First-principles data

hydroxylated wurtzite ZnO(0001) (5.6 bridging OH/nm²), surface Zn atom (bonded to 3 O, and to N of the adsorbate; 1.4 Å below the adsorbate-free surface's top heavy atom; one of 2 alike) beside intact adsorbed N2H4, coverage 0.92 per nm²; r²SCAN ΔSCF on r²SCAN+rVV10 geometries (remark: the slab has an unscreened polarization field; the slab's own field lowers the top's lines by roughly 0.2 eV against the substrate's; a bond of the surface opens); binding energy offset of the zinc 2p3/2 photoemission peak from the substrate's own peak: 0.40 eV; Zn 2p3/2 initial-state shift vs. the substrate line: 0.32 eV